DFT results

compound & case & functional & remark & result \\
\hline
one Fe atom on free-standing monolayer 1H-MoTe2 with O in place of one Te of the upper face & where it lands from below & r2SCAN+rVV10 & this method missed its lab check & out-of-plane position relative to the sheet center plane -2.73 angstrom \\
lone vanadium atom on a free-standing one-layer h-BN membrane with a 21.8° pentagon/heptagon tilt grain boundary of the B-B bonded type & at the transition state for passing through & r2SCAN+rVV10 & - & out-of-plane position relative to the sheet center plane 0.16 angstrom; QTAIM charge of V 1.14 e; Hirshfeld-partitioned spin magnetization on V 1.03 Bohr magnetons; total spin moment of the cell 1 Bohr magnetons; shortest V–N distance d$_{min}$ 1.84 angstrom; shortest V–B distance d$_{min}$ 1.87 angstrom \\
isolated Ti atom on defective free-standing ML GaS (one V_S, upper face) & at the transition state for passing through & r2SCAN+rVV10 & - & out-of-plane position relative to the sheet center plane -3.74 angstrom; QTAIM charge of Ti 1.33 e; Hirshfeld-partitioned spin magnetization on Ti 1.88 Bohr magnetons; total spin moment of the cell 2 Bohr magnetons; shortest Ti–S distance d$_{min}$ 2.35 angstrom; shortest Ti–Ga distance d$_{min}$ 3.00 angstrom \\
single Ni atom on freestanding monolayer 1H-TaS$_{2}$ with an O_S substitutional defect in the upper face & where it lands from below & rev-vdW-DF2 & the same calculation in r2SCAN+rVV10 missed its lab check & out-of-plane position relative to the sheet center plane -1.78 angstrom \\
one Ca atom on free-standing monolayer h-BN with a 21.8° tilt boundary of pentagons and heptagons, with B-B bonds & where it lands from below & r2SCAN+rVV10 & this method missed its lab check & out-of-plane position relative to the sheet center plane -2.07 angstrom \\
one Mo atom on substrate-free monolayer 1H-WSe$_{2}$ with a W-centred vacancy including three of its first-shell Se atoms (cut from the top face) & at its deepest site & r2SCAN+rVV10 & - & out-of-plane position relative to the sheet center plane -0.13 angstrom; QTAIM charge of Mo 0.71 e; Hirshfeld-partitioned spin magnetization on Mo 0.00 Bohr magnetons; total spin moment of the cell 0 Bohr magnetons; shortest Mo–Se distance d$_{min}$ 2.48 angstrom; shortest Mo–W distance d$_{min}$ 3.14 angstrom \\
single Au atom on freestanding monolayer 1H-TaS$_{2}$ with an O_S substitutional defect in the upper face & where it lands from above & rev-vdW-DF2 & the same calculation in r2SCAN+rVV10 missed its lab check & out-of-plane position relative to the sheet center plane 2.99 angstrom \\
single Ru atom on freestanding 1H-TaS$_{2}$ monolayer with one S vacancy in the top S layer & where it lands from above & rev-vdW-DF2 & the same calculation in r2SCAN+rVV10 missed its lab check & out-of-plane position relative to the sheet center plane 1.66 angstrom \\
single In atom on freestanding 1H-MoS$_{2}$ monolayer with two adjacent S vacancies in the top S layer & where it lands from above & r2SCAN+rVV10 & this method missed its lab check & out-of-plane position relative to the sheet center plane 2.90 angstrom \\
single Na atom on freestanding 1H-MoTe$_{2}$ monolayer with one Te vacancy in the top Te layer & at the transition state for passing through & r2SCAN+rVV10 & - & out-of-plane position relative to the sheet center plane -1.86 angstrom; QTAIM charge of Na 0.79 e; Hirshfeld-partitioned spin magnetization on Na 0.01 Bohr magnetons; total spin moment of the cell 1 Bohr magnetons; shortest Na–Te distance d$_{min}$ 2.59 angstrom; shortest Na–Mo distance d$_{min}$ 3.02 angstrom \\
one Ir atom on free-standing monolayer 1H-NbS2 with one S vacancy in the upper face & where it lands from below & rev-vdW-DF2 & the same calculation in r2SCAN+rVV10 missed its lab check & out-of-plane position relative to the sheet center plane -1.86 angstrom \\
one Sb atom on substrate-free monolayer 1H-MoS$_{2}$ with a Mo-centred vacancy including three of its first-shell S atoms (cut from the top face) & at the transition state for passing through & r2SCAN+rVV10 & - & out-of-plane position relative to the sheet center plane -1.21 angstrom; QTAIM charge of Sb 0.73 e; Hirshfeld-partitioned spin magnetization on Sb 0.06 Bohr magnetons; total spin moment of the cell 1 Bohr magnetons; shortest Sb–S distance d$_{min}$ 2.46 angstrom; shortest Sb–Mo distance d$_{min}$ 2.63 angstrom \\
isolated Mn atom on defective free-standing ML InSe (one V_Se, upper face) & where it lands from below & r2SCAN+rVV10 & this method missed its lab check & out-of-plane position relative to the sheet center plane -4.09 angstrom \\
one Al atom on free-standing monolayer h-BN with a 21.8° tilt boundary of pentagons and heptagons, with N-N bonds & at its deepest site & r2SCAN+rVV10 & - & out-of-plane position relative to the sheet center plane 1.75 angstrom; QTAIM charge of Al 1.67 e; Hirshfeld-partitioned spin magnetization on Al 0.79 Bohr magnetons; total spin moment of the cell 1 Bohr magnetons; shortest Al–N distance d$_{min}$ 1.79 angstrom \\
single Cd adatom on a free-standing h-BN monolayer containing a single N vacancy & where it lands from above & r2SCAN+rVV10 & this method missed its lab check & out-of-plane position relative to the sheet center plane 2.73 angstrom \\
single Cu adatom on a free-standing h-BN monolayer containing a single N vacancy & where it lands from below & r2SCAN+rVV10 & this method missed its lab check & out-of-plane position relative to the sheet center plane -1.64 angstrom \\